Computed values

Formula, Space group, Theory, Incompressibility [GPa]
cubic Hg1 Rb2 Se1, "Fm-3m, No. 225", GGA-PBEsol, 18